Relaxed structures from a DFT study of these cases:
- H2 adsorbed on Cu2O(100) with 5.6 bridging OH per nm² (a model of copper's native oxide), carrying the product of O-H* + Ru(EtCp)(NC4H4) → O-Ru(EtCp)* + pyrrole
- the reaction Ru(EtCp)* + H2 → RuH* + EtCpH on Cu2O(100) with 5.6 bridging OH per nm² (a model of copper's native oxide), carrying the product of O-H* + Ru(EtCp)(NC4H4) → O-Ru(EtCp)* + pyrrole
- the reaction Ru(EtCp)* + H2 → RuH(EtCp)* + H* (with that H on an atom that held the fragment) on Cu2O(100) with 5.6 bridging OH per nm² (a model of copper's native oxide), carrying the product of O-H* + Ru(EtCp)(NC4H4) → O-Ru(EtCp)* + pyrrole

They can include metastable forms and reference structures, such as a clean host or a free molecule. Learned potentials proposed many of the starting structures, and made any amorphous part.

A slab (C7Cu64H26O40Ru), relaxed in r2SCAN+rVV10 with the first 56 atoms held:
138
Lattice="11.9648 0 0 0 11.9648 0 0 0 27.5" pbc="T T F"
H 2.984 0.804 6.008
H 8.967 0.816 6.012
H 5.975 3.802 6.002
H 11.955 3.81 6.005
H 2.991 6.791 6.003
H 8.97 6.787 6
H -0.001 9.783 6.015
H 5.982 9.79 6.003
O 5.976 2.989 6.521
O 11.957 2.994 6.521
O 2.989 5.976 6.522
O 8.971 5.975 6.521
O 5.98 8.975 6.521
O 11.962 8.967 6.53
O 2.984 11.954 6.526
O 8.966 11.963 6.525
Cu 1.565 0.014 7.71
Cu 4.402 0.014 7.711
Cu 7.549 0.019 7.712
Cu 10.384 0.017 7.71
Cu 1.411 3.013 7.706
Cu 4.558 3.011 7.706
Cu 7.394 3.013 7.707
Cu 10.54 3.014 7.707
Cu 1.57 6.001 7.706
Cu 4.406 5.999 7.708
Cu 7.552 5.999 7.706
Cu 10.388 6.001 7.708
Cu 1.416 8.988 7.714
Cu 4.563 8.997 7.706
Cu 7.397 8.995 7.708
Cu 10.542 8.988 7.713
O 5.975 0.001 8.656
O 2.984 2.988 8.651
O 8.967 2.99 8.653
O 5.98 5.982 8.652
O 11.962 5.983 8.652
O 2.992 8.972 8.655
O 8.968 8.971 8.656
O 11.957 11.963 8.655
Cu 2.983 1.487 9.714
Cu 5.978 1.505 9.71
Cu 8.969 1.488 9.714
Cu 11.958 1.503 9.708
Cu 2.985 4.491 9.708
Cu 5.98 4.481 9.716
Cu 8.97 4.493 9.71
Cu 11.96 4.482 9.714
Cu 2.989 7.469 9.715
Cu 5.978 7.486 9.708
Cu 8.969 7.469 9.718
Cu 11.961 7.485 9.71
Cu 2.986 10.476 9.71
Cu 5.977 10.464 9.718
Cu 8.969 10.476 9.71
Cu 11.958 10.46 9.715
O 0.014 2.989 10.781
O 5.914 2.99 10.799
O 3.007 5.975 10.79
O 8.981 5.978 10.796
O 6.052 8.971 10.785
O 11.896 8.971 10.785
O 3.002 11.964 10.79
O 8.985 11.962 10.795
Cu 1.516 2.999 11.839
Cu 7.43 2.982 11.84
Cu 10.465 2.98 11.824
Cu 1.457 8.955 11.8
Cu 4.535 8.952 11.81
Cu 4.5 0.013 11.855
Cu 7.494 0.012 11.872
Cu 4.457 2.996 11.935
Cu 1.515 6.004 11.86
Cu 4.496 5.955 11.868
Cu 7.493 5.955 11.878
Cu 10.478 6 11.868
Cu 7.518 8.967 11.894
Cu 10.45 8.97 11.913
Cu 1.512 11.929 11.861
Cu 10.477 11.935 11.875
O 2.992 8.931 12.797
O 5.989 0.025 12.932
O 8.954 2.973 12.869
O 5.991 5.94 12.94
O 0.022 6.046 12.926
O 0.023 11.894 12.931
O 2.948 3.014 12.994
O 8.98 8.969 13.011
Cu 11.95 1.541 13.822
Cu 11.937 4.446 13.836
Cu 9.017 4.538 13.835
Cu 3.061 7.42 13.825
Cu 6.036 10.394 13.846
Cu 3.074 10.473 13.774
Cu 8.994 1.418 13.851
Cu 6.041 1.588 13.896
Cu 6.046 4.379 13.906
Cu 9.016 7.375 13.918
Cu 6.03 7.531 13.857
Cu 0.082 7.587 13.917
Cu 0.095 10.352 13.919
Cu 8.982 10.559 13.926
Cu 2.969 1.46 13.996
Cu 2.957 4.542 14.036
O 11.726 2.989 14.874
O 6.025 8.966 15.024
O 3.201 11.85 14.982
O 8.931 0.035 15.078
O 6.064 2.98 15.118
O 9.008 5.926 15.061
O 3.121 6.084 15.081
O 0.118 8.97 15.145
H 4.11 11.83 15.314
H 3.998 6.102 15.487
H 6.844 8.968 15.536
H 9.714 0.047 15.642
H 6.911 2.974 15.582
H 9.824 5.902 15.576
H 0.969 8.96 15.601
Ru 1.51 3.001 15.782
H 11.497 0.695 16.384
H 9.822 3.065 16.426
H 4.074 4.128 16.73
H 3.824 1.492 16.788
H 9.313 3.127 16.972
H 1.788 11.77 17.042
C 3.059 2.193 17.078
C 3.191 3.6 17.051
C 11.688 0.32 17.397
C 1.738 1.848 17.536
C 1.95 4.168 17.486
H 1.729 5.223 17.543
H 11.377 11.24 17.454
C 1.212 0.459 17.703
C 1.058 3.089 17.816
H 11.071 0.9 18.087
H 0.046 3.194 18.179
H 1.408 0.129 18.731

A slab (C7Cu64H26O40Ru), relaxed in r2SCAN+rVV10 with the first 56 atoms held:
138
Lattice="11.9648 0 0 0 11.9648 0 0 0 27.5" pbc="T T F"
H 2.984 0.804 6.008
H 8.967 0.816 6.012
H 5.975 3.802 6.002
H 11.955 3.81 6.005
H 2.991 6.791 6.003
H 8.97 6.787 6
H -0.001 9.783 6.015
H 5.982 9.79 6.003
O 5.976 2.989 6.521
O 11.957 2.994 6.521
O 2.989 5.976 6.522
O 8.971 5.975 6.521
O 5.98 8.975 6.521
O 11.962 8.967 6.53
O 2.984 11.954 6.526
O 8.966 11.963 6.525
Cu 1.565 0.014 7.71
Cu 4.402 0.014 7.711
Cu 7.549 0.019 7.712
Cu 10.384 0.017 7.71
Cu 1.411 3.013 7.706
Cu 4.558 3.011 7.706
Cu 7.394 3.013 7.707
Cu 10.54 3.014 7.707
Cu 1.57 6.001 7.706
Cu 4.406 5.999 7.708
Cu 7.552 5.999 7.706
Cu 10.388 6.001 7.708
Cu 1.416 8.988 7.714
Cu 4.563 8.997 7.706
Cu 7.397 8.995 7.708
Cu 10.542 8.988 7.713
O 5.975 0.001 8.656
O 2.984 2.988 8.651
O 8.967 2.99 8.653
O 5.98 5.982 8.652
O 11.962 5.983 8.652
O 2.992 8.972 8.655
O 8.968 8.971 8.656
O 11.957 11.963 8.655
Cu 2.983 1.487 9.714
Cu 5.978 1.505 9.71
Cu 8.969 1.488 9.714
Cu 11.958 1.503 9.708
Cu 2.985 4.491 9.708
Cu 5.98 4.481 9.716
Cu 8.97 4.493 9.71
Cu 11.96 4.482 9.714
Cu 2.989 7.469 9.715
Cu 5.978 7.486 9.708
Cu 8.969 7.469 9.718
Cu 11.961 7.485 9.71
Cu 2.986 10.476 9.71
Cu 5.977 10.464 9.718
Cu 8.969 10.476 9.71
Cu 11.958 10.46 9.715
O 0.01 2.989 10.787
O 5.892 2.99 10.798
O 3.036 5.975 10.786
O 8.971 5.977 10.793
O 6.024 8.97 10.788
O 11.927 8.972 10.788
O 2.976 11.963 10.789
O 9.018 11.962 10.791
Cu 7.513 0 11.844
Cu 7.411 2.985 11.834
Cu 10.463 2.992 11.832
Cu 1.542 6.016 11.845
Cu 10.481 6.006 11.842
Cu 1.473 8.96 11.826
Cu 4.518 8.955 11.835
Cu 4.492 11.961 11.829
Cu 1.482 2.992 11.885
Cu 4.421 3.018 11.919
Cu 4.516 5.965 11.875
Cu 7.493 5.957 11.884
Cu 7.507 8.954 11.877
Cu 10.466 8.964 11.899
Cu 10.496 11.936 11.892
Cu 1.511 11.951 11.9
O 8.938 2.977 12.857
O 0.035 6.06 12.88
O 2.991 8.938 12.854
O 6 11.959 12.885
O 2.93 3.029 13.013
O 6.001 5.952 12.958
O 8.983 8.943 12.979
O 0.023 11.914 12.976
Cu 11.911 4.432 13.75
Cu 3.102 1.392 13.836
Cu 8.952 1.417 13.837
Cu 5.994 1.564 13.846
Cu 6.044 10.384 13.834
Cu 3.118 10.492 13.81
Cu 11.827 1.532 13.896
Cu 6.009 4.372 13.891
Cu 9.024 4.521 13.852
Cu 3.107 7.414 13.864
Cu 9.012 7.356 13.902
Cu 6.042 7.543 13.875
Cu 0.07 7.591 13.889
Cu 0.074 10.359 13.94
Cu 8.94 10.538 13.888
Cu 2.922 4.571 14.042
O 11.618 3.033 14.869
O 8.85 0.011 15.042
O 6.044 8.979 15.042
O 3.245 11.903 14.988
O 5.968 2.952 15.078
O 9.001 5.919 15.065
O 3.214 6.069 15.115
O 0.093 8.954 15.139
H 4.128 6.039 15.428
H 4.125 11.893 15.388
H 6.872 8.988 15.539
H 9.629 0.023 15.611
H 6.788 2.938 15.587
H 9.816 5.909 15.582
H 0.942 8.938 15.6
H 0.279 5.266 15.91
H 3.771 2.937 16.146
Ru 0.937 3.645 16.279
H 1.995 0.942 16.539
H 10.711 1.456 16.691
H 11.901 4.993 16.674
C 2.918 2.967 16.815
H 11.737 0.049 17.01
C 1.968 1.91 17.016
C 11.077 0.787 17.476
C 2.587 4.06 17.67
H 3.103 5.005 17.725
H 10.234 0.253 17.92
C 1.011 2.37 17.986
C 1.413 3.695 18.379
C 11.814 1.607 18.531
H 11.123 2.31 19.003
H 0.876 4.317 19.081
H 0.212 0.945 19.329

A slab (C7Cu64H24O40Ru), relaxed in r2SCAN+rVV10 with the first 56 atoms held:
136
Lattice="11.9648 0 0 0 11.9648 0 0 0 27.5" pbc="T T F"
H 2.984 0.804 6.008
H 8.967 0.816 6.012
H 5.975 3.802 6.002
H 11.955 3.81 6.005
H 2.991 6.791 6.003
H 8.97 6.787 6
H -0.001 9.783 6.015
H 5.982 9.79 6.003
O 5.976 2.989 6.521
O 11.957 2.994 6.521
O 2.989 5.976 6.522
O 8.971 5.975 6.521
O 5.98 8.975 6.521
O 11.962 8.967 6.53
O 2.984 11.954 6.526
O 8.966 11.963 6.525
Cu 1.565 0.014 7.71
Cu 4.402 0.014 7.711
Cu 7.549 0.019 7.712
Cu 10.384 0.017 7.71
Cu 1.411 3.013 7.706
Cu 4.558 3.011 7.706
Cu 7.394 3.013 7.707
Cu 10.54 3.014 7.707
Cu 1.57 6.001 7.706
Cu 4.406 5.999 7.708
Cu 7.552 5.999 7.706
Cu 10.388 6.001 7.708
Cu 1.416 8.988 7.714
Cu 4.563 8.997 7.706
Cu 7.397 8.995 7.708
Cu 10.542 8.988 7.713
O 5.975 0.001 8.656
O 2.984 2.988 8.651
O 8.967 2.99 8.653
O 5.98 5.982 8.652
O 11.962 5.983 8.652
O 2.992 8.972 8.655
O 8.968 8.971 8.656
O 11.957 11.963 8.655
Cu 2.983 1.487 9.714
Cu 5.978 1.505 9.71
Cu 8.969 1.488 9.714
Cu 11.958 1.503 9.708
Cu 2.985 4.491 9.708
Cu 5.98 4.481 9.716
Cu 8.97 4.493 9.71
Cu 11.96 4.482 9.714
Cu 2.989 7.469 9.715
Cu 5.978 7.486 9.708
Cu 8.969 7.469 9.718
Cu 11.961 7.485 9.71
Cu 2.986 10.476 9.71
Cu 5.977 10.464 9.718
Cu 8.969 10.476 9.71
Cu 11.958 10.46 9.715
O 0.006 2.989 10.781
O 5.912 2.99 10.798
O 3.011 5.975 10.79
O 8.982 5.977 10.796
O 6.05 8.971 10.785
O 11.895 8.971 10.786
O 3.001 11.964 10.79
O 8.988 11.962 10.795
Cu 1.511 3.002 11.836
Cu 7.425 2.982 11.845
Cu 10.459 2.98 11.827
Cu 1.456 8.955 11.8
Cu 4.533 8.951 11.81
Cu 4.501 0.01 11.852
Cu 7.496 0.011 11.87
Cu 4.453 2.998 11.932
Cu 1.518 6.008 11.858
Cu 4.5 5.957 11.868
Cu 7.497 5.955 11.88
Cu 10.481 6.004 11.867
Cu 7.516 8.963 11.893
Cu 10.448 8.967 11.914
Cu 1.512 11.927 11.861
Cu 10.48 11.933 11.875
O 2.991 8.93 12.798
O 5.991 0.022 12.928
O 8.948 2.974 12.873
O 5.994 5.94 12.941
O 0.026 6.057 12.924
O 0.024 11.889 12.933
O 2.943 3.019 12.99
O 8.977 8.961 13.012
Cu 11.951 1.539 13.82
Cu 11.938 4.454 13.828
Cu 3.062 7.421 13.828
Cu 6.036 10.392 13.844
Cu 3.073 10.474 13.772
Cu 8.993 1.425 13.861
Cu 6.016 1.586 13.89
Cu 6.021 4.378 13.904
Cu 9.03 4.528 13.852
Cu 9.022 7.365 13.917
Cu 6.03 7.53 13.86
Cu 0.085 7.594 13.921
Cu 0.097 10.351 13.925
Cu 8.976 10.556 13.919
Cu 2.964 1.466 13.994
Cu 2.952 4.543 14.038
O 11.717 2.994 14.86
O 6.024 8.967 15.025
O 3.201 11.853 14.977
O 8.932 0.031 15.074
O 6.015 2.977 15.114
O 9.037 5.921 15.07
O 3.12 6.084 15.085
O 0.118 8.971 15.155
H 4.111 11.834 15.308
H 3.996 6.1 15.492
H 6.843 8.969 15.537
H 9.719 0.034 15.633
H 6.852 2.97 15.596
H 9.867 5.908 15.563
H 0.97 8.961 15.611
Ru 1.492 3.008 15.776
H 11.399 0.809 16.436
H 4.06 4.114 16.742
H 3.788 1.479 16.784
H 1.703 11.786 16.971
C 3.028 2.185 17.076
C 3.172 3.59 17.058
C 11.624 0.359 17.411
H 11.303 11.28 17.407
C 1.702 1.847 17.524
C 1.933 4.166 17.488
H 1.72 5.222 17.55
C 1.159 0.463 17.67
C 1.03 3.092 17.807
H 11.039 0.891 18.163
H 0.017 3.203 18.165
H 1.384 0.096 18.68

A slab (C7Cu64H26O40Ru), relaxed in r2SCAN+rVV10 with the first 56 atoms held:
138
Lattice="11.9648 0 0 0 11.9648 0 0 0 27.5" pbc="T T F"
H 2.984 0.804 6.008
H 8.967 0.816 6.012
H 5.975 3.802 6.002
H 11.955 3.81 6.005
H 2.991 6.791 6.003
H 8.97 6.787 6
H -0.001 9.783 6.015
H 5.982 9.79 6.003
O 5.976 2.989 6.521
O 11.957 2.994 6.521
O 2.989 5.976 6.522
O 8.971 5.975 6.521
O 5.98 8.975 6.521
O 11.962 8.967 6.53
O 2.984 11.954 6.526
O 8.966 11.963 6.525
Cu 1.565 0.014 7.71
Cu 4.402 0.014 7.711
Cu 7.549 0.019 7.712
Cu 10.384 0.017 7.71
Cu 1.411 3.013 7.706
Cu 4.558 3.011 7.706
Cu 7.394 3.013 7.707
Cu 10.54 3.014 7.707
Cu 1.57 6.001 7.706
Cu 4.406 5.999 7.708
Cu 7.552 5.999 7.706
Cu 10.388 6.001 7.708
Cu 1.416 8.988 7.714
Cu 4.563 8.997 7.706
Cu 7.397 8.995 7.708
Cu 10.542 8.988 7.713
O 5.975 0.001 8.656
O 2.984 2.988 8.651
O 8.967 2.99 8.653
O 5.98 5.982 8.652
O 11.962 5.983 8.652
O 2.992 8.972 8.655
O 8.968 8.971 8.656
O 11.957 11.963 8.655
Cu 2.983 1.487 9.714
Cu 5.978 1.505 9.71
Cu 8.969 1.488 9.714
Cu 11.958 1.503 9.708
Cu 2.985 4.491 9.708
Cu 5.98 4.481 9.716
Cu 8.97 4.493 9.71
Cu 11.96 4.482 9.714
Cu 2.989 7.469 9.715
Cu 5.978 7.486 9.708
Cu 8.969 7.469 9.718
Cu 11.961 7.485 9.71
Cu 2.986 10.476 9.71
Cu 5.977 10.464 9.718
Cu 8.969 10.476 9.71
Cu 11.958 10.46 9.715
O 0.015 2.99 10.781
O 5.918 2.99 10.799
O 3 5.975 10.79
O 8.979 5.977 10.796
O 6.052 8.971 10.785
O 11.894 8.971 10.784
O 2.998 11.963 10.79
O 8.991 11.962 10.796
Cu 4.499 0.009 11.85
Cu 1.517 3.003 11.84
Cu 7.434 2.977 11.841
Cu 10.472 2.98 11.832
Cu 4.534 8.948 11.808
Cu 1.453 8.951 11.8
Cu 7.499 0.009 11.87
Cu 4.459 2.998 11.932
Cu 1.508 6.004 11.86
Cu 4.49 5.956 11.867
Cu 7.488 5.955 11.872
Cu 10.474 5.999 11.87
Cu 7.518 8.969 11.893
Cu 10.45 8.97 11.915
Cu 1.51 11.936 11.865
Cu 10.483 11.943 11.878
O 2.99 8.921 12.794
O 5.991 0.019 12.924
O 8.957 2.965 12.871
O 5.987 5.941 12.936
O 0.016 6.045 12.929
O 0.025 11.912 12.94
O 2.951 3.02 12.992
O 8.98 8.97 13.012
Cu 0.003 1.555 13.842
Cu 11.948 4.444 13.837
Cu 8.988 4.522 13.845
Cu 3.063 7.416 13.829
Cu 6.034 10.391 13.843
Cu 3.065 10.467 13.765
Cu 9.002 1.421 13.867
Cu 6.026 1.582 13.888
Cu 6.028 4.376 13.897
Cu 8.978 7.37 13.91
Cu 6.026 7.532 13.855
Cu 0.078 7.595 13.908
Cu 0.092 10.365 13.921
Cu 8.987 10.561 13.925
Cu 2.967 1.461 13.988
Cu 2.968 4.547 14.037
O 11.749 3.001 14.899
O 6.019 8.966 15.024
O 3.195 11.846 14.97
O 8.949 0.032 15.085
O 6.035 2.975 15.108
O 8.935 5.92 15.051
O 3.127 6.084 15.09
O 0.111 8.976 15.139
H 4.105 11.822 15.299
H 4.004 6.102 15.497
H 6.837 8.967 15.536
H 9.743 0.037 15.636
H 6.877 2.97 15.581
H 9.732 5.903 15.597
H 0.962 8.963 15.597
Ru 1.538 3.015 15.794
H 11.386 0.887 16.495
H 11.479 5.423 16.619
H 4.149 4.054 16.715
H 3.798 1.427 16.78
H 11.205 5.982 17.035
H 1.669 11.8 17.002
C 3.065 2.158 17.079
C 3.251 3.559 17.05
C 11.613 0.437 17.468
C 1.735 1.863 17.549
C 2.036 4.172 17.492
H 1.856 5.235 17.549
H 11.259 11.369 17.48
C 1.154 0.495 17.706
C 1.106 3.129 17.832
H 11.056 0.994 18.225
H 0.103 3.272 18.206
H 1.383 0.125 18.714

A slab (C7Cu64H26O40Ru), relaxed in r2SCAN+rVV10 with the first 56 atoms held:
138
Lattice="11.9648 0 0 0 11.9648 0 0 0 27.5" pbc="T T F"
H 2.984 0.804 6.008
H 8.967 0.816 6.012
H 5.975 3.802 6.002
H 11.955 3.81 6.005
H 2.991 6.791 6.003
H 8.97 6.787 6
H -0.001 9.783 6.015
H 5.982 9.79 6.003
O 5.976 2.989 6.521
O 11.957 2.994 6.521
O 2.989 5.976 6.522
O 8.971 5.975 6.521
O 5.98 8.975 6.521
O 11.962 8.967 6.53
O 2.984 11.954 6.526
O 8.966 11.963 6.525
Cu 1.565 0.014 7.71
Cu 4.402 0.014 7.711
Cu 7.549 0.019 7.712
Cu 10.384 0.017 7.71
Cu 1.411 3.013 7.706
Cu 4.558 3.011 7.706
Cu 7.394 3.013 7.707
Cu 10.54 3.014 7.707
Cu 1.57 6.001 7.706
Cu 4.406 5.999 7.708
Cu 7.552 5.999 7.706
Cu 10.388 6.001 7.708
Cu 1.416 8.988 7.714
Cu 4.563 8.997 7.706
Cu 7.397 8.995 7.708
Cu 10.542 8.988 7.713
O 5.975 0.001 8.656
O 2.984 2.988 8.651
O 8.967 2.99 8.653
O 5.98 5.982 8.652
O 11.962 5.983 8.652
O 2.992 8.972 8.655
O 8.968 8.971 8.656
O 11.957 11.963 8.655
Cu 2.983 1.487 9.714
Cu 5.978 1.505 9.71
Cu 8.969 1.488 9.714
Cu 11.958 1.503 9.708
Cu 2.985 4.491 9.708
Cu 5.98 4.481 9.716
Cu 8.97 4.493 9.71
Cu 11.96 4.482 9.714
Cu 2.989 7.469 9.715
Cu 5.978 7.486 9.708
Cu 8.969 7.469 9.718
Cu 11.961 7.485 9.71
Cu 2.986 10.476 9.71
Cu 5.977 10.464 9.718
Cu 8.969 10.476 9.71
Cu 11.958 10.46 9.715
O 0.018 2.99 10.783
O 5.921 2.99 10.798
O 3.006 5.975 10.789
O 8.969 5.977 10.796
O 6.054 8.971 10.784
O 11.894 8.972 10.784
O 2.99 11.963 10.791
O 8.992 11.962 10.796
Cu 1.52 2.997 11.843
Cu 7.436 2.98 11.842
Cu 10.475 2.984 11.833
Cu 1.508 6.002 11.85
Cu 1.455 8.959 11.798
Cu 4.536 8.951 11.807
Cu 4.489 0.01 11.854
Cu 7.498 0.008 11.867
Cu 4.463 2.991 11.931
Cu 4.493 5.957 11.867
Cu 7.482 5.955 11.879
Cu 10.469 5.997 11.864
Cu 7.518 8.967 11.895
Cu 10.448 8.969 11.914
Cu 1.505 11.948 11.871
Cu 10.482 11.956 11.88
O 2.993 8.928 12.791
O 5.989 0.017 12.919
O 8.96 2.974 12.872
O 5.982 5.941 12.945
O 0.015 6.044 12.915
O 0.019 11.942 12.949
O 2.957 2.997 12.993
O 8.979 8.965 13.013
Cu 0 4.45 13.837
Cu 3.032 7.412 13.813
Cu 6.023 10.393 13.844
Cu 3.066 10.464 13.777
Cu 8.998 1.427 13.862
Cu 6.034 1.578 13.885
Cu 11.961 1.576 13.869
Cu 6.031 4.375 13.902
Cu 8.997 4.528 13.852
Cu 8.988 7.366 13.914
Cu 6.02 7.534 13.861
Cu 0.075 7.606 13.878
Cu 0.08 10.385 13.913
Cu 8.988 10.559 13.92
Cu 2.96 1.439 13.996
Cu 2.931 4.521 14.037
O 11.749 3.03 14.922
O 6.01 8.97 15.027
O 3.151 11.831 14.996
O 8.949 0.033 15.076
O 6.049 2.97 15.107
O 8.963 5.922 15.064
O 3.072 6.071 15.069
O 0.097 8.983 15.115
H 4.033 11.809 15.39
H 3.944 6.094 15.483
H 6.828 8.972 15.539
H 9.74 0.044 15.629
H 6.895 2.97 15.574
H 9.772 5.91 15.59
H 0.944 8.97 15.579
Ru 1.532 2.945 15.824
H 4.168 1.818 16.539
H 11.679 5.761 16.508
H 10.739 1.657 16.633
H 11.394 6.372 16.834
C 3.274 2.254 16.955
H 3.812 4.406 16.965
H 1.897 0.517 17.236
C 3.088 3.638 17.181
C 2.068 1.578 17.336
H 11.447 0.318 17.559
C 10.922 1.273 17.64
C 1.778 3.835 17.725
C 1.134 2.553 17.846
H 1.346 4.785 18.003
H 9.963 1.089 18.129
C 11.744 2.295 18.422
H 11.2 3.243 18.465
H 11.864 1.959 19.46

A slab (C7Cu64H24O40Ru), relaxed in r2SCAN+rVV10 with the first 56 atoms held:
136
Lattice="11.9648 0 0 0 11.9648 0 0 0 27.5" pbc="T T F"
H 2.984 0.804 6.008
H 8.967 0.816 6.012
H 5.975 3.802 6.002
H 11.955 3.81 6.005
H 2.991 6.791 6.003
H 8.97 6.787 6
H -0.001 9.783 6.015
H 5.982 9.79 6.003
O 5.976 2.989 6.521
O 11.957 2.994 6.521
O 2.989 5.976 6.522
O 8.971 5.975 6.521
O 5.98 8.975 6.521
O 11.962 8.967 6.53
O 2.984 11.954 6.526
O 8.966 11.963 6.525
Cu 1.565 0.014 7.71
Cu 4.402 0.014 7.711
Cu 7.549 0.019 7.712
Cu 10.384 0.017 7.71
Cu 1.411 3.013 7.706
Cu 4.558 3.011 7.706
Cu 7.394 3.013 7.707
Cu 10.54 3.014 7.707
Cu 1.57 6.001 7.706
Cu 4.406 5.999 7.708
Cu 7.552 5.999 7.706
Cu 10.388 6.001 7.708
Cu 1.416 8.988 7.714
Cu 4.563 8.997 7.706
Cu 7.397 8.995 7.708
Cu 10.542 8.988 7.713
O 5.975 0.001 8.656
O 2.984 2.988 8.651
O 8.967 2.99 8.653
O 5.98 5.982 8.652
O 11.962 5.983 8.652
O 2.992 8.972 8.655
O 8.968 8.971 8.656
O 11.957 11.963 8.655
Cu 2.983 1.487 9.714
Cu 5.978 1.505 9.71
Cu 8.969 1.488 9.714
Cu 11.958 1.503 9.708
Cu 2.985 4.491 9.708
Cu 5.98 4.481 9.716
Cu 8.97 4.493 9.71
Cu 11.96 4.482 9.714
Cu 2.989 7.469 9.715
Cu 5.978 7.486 9.708
Cu 8.969 7.469 9.718
Cu 11.961 7.485 9.71
Cu 2.986 10.476 9.71
Cu 5.977 10.464 9.718
Cu 8.969 10.476 9.71
Cu 11.958 10.46 9.715
O 5.898 2.99 10.797
O 11.95 2.99 10.779
O 3.026 5.975 10.788
O 8.986 5.978 10.795
O 6.019 8.971 10.789
O 11.924 8.97 10.789
O 3.023 11.963 10.789
O 8.995 11.962 10.795
Cu 1.491 2.991 11.829
Cu 7.41 2.978 11.841
Cu 10.43 2.978 11.814
Cu 1.473 8.956 11.827
Cu 4.515 8.954 11.841
Cu 4.517 0.009 11.859
Cu 7.508 0.008 11.876
Cu 4.438 2.989 11.93
Cu 1.536 6.008 11.855
Cu 4.513 5.959 11.867
Cu 7.5 5.958 11.876
Cu 10.49 6.011 11.857
Cu 7.5 8.972 11.88
Cu 10.461 8.97 11.9
Cu 1.536 11.923 11.859
Cu 10.498 11.926 11.861
O 6.005 0.025 12.937
O 8.928 2.968 12.875
O 6.003 5.942 12.944
O 0.039 6.056 12.91
O 2.989 8.938 12.861
O 0.045 11.877 12.921
O 2.921 2.997 12.979
O 8.975 8.973 12.981
Cu 11.899 1.534 13.792
Cu 9.017 4.532 13.84
Cu 11.869 4.456 13.807
Cu 3.125 7.401 13.847
Cu 3.108 10.494 13.818
Cu 9.05 1.416 13.859
Cu 6.062 1.588 13.899
Cu 6.062 4.376 13.901
Cu 9.018 7.381 13.894
Cu 6.059 7.536 13.859
Cu 0.071 7.582 13.92
Cu 0.076 10.327 13.901
Cu 6.058 10.398 13.856
Cu 9.049 10.556 13.91
Cu 2.925 1.47 14.018
Cu 2.96 4.508 14.04
O 11.569 2.988 14.808
O 9.026 5.937 15.048
O 6.07 8.969 15.029
O 3.236 11.884 15.016
O 9.081 0.023 15.079
O 6.086 2.98 15.119
O 3.245 6.035 15.074
O 0.076 8.959 15.148
H 4.155 11.912 15.317
H 4.151 6.013 15.412
H 9.853 5.925 15.547
H 6.895 8.97 15.531
H 9.916 0.029 15.565
H 6.934 2.978 15.581
H 0.915 8.962 15.625
Ru 1.309 3.024 15.777
H 0.176 0.067 16.173
H 4.115 3.302 16.671
H 2.855 0.959 17.032
C 3.104 3.177 17.033
C 2.44 1.933 17.232
H 2.338 5.27 17.202
C 2.165 4.213 17.324
C 0.18 11.825 17.25
H 11.325 11.143 17.481
H 1.115 11.302 17.462
C 1.096 2.177 17.693
C 0.936 3.604 17.755
H 11.038 1.601 17.89
C 0.062 1.157 18.044
H 0.037 4.126 18.053
H 0.134 0.935 19.117
